Simulation summary

HSE06 on r²SCAN geometries predicts that Zn2SnO4 (P4122) with Ta on 12.5% of the Zn sites (3.1×10²¹ cm⁻³) (periodic array of neutral dopants, site beside 6 O, at the undoped r2SCAN lattice, site symmetry 1, no spin-orbit coupling) (remark: not checked against measurements) has an average majority-spin Ta d-level energy in the conduction band above the valence-band edge of 6.46 eV, a low-energy edge of the majority-spin tantalum d level in the conduction band, referenced to the valence band top of 6.20 eV, a maximum energy of the majority-spin Ta d-like conduction-band resonance above E_VBM of 6.85 eV, an occupation of the majority-spin Ta d level in the conduction band of 0.0 % and a Ta site-projected fraction of the majority-channel Ta d-like CB states of 50 %.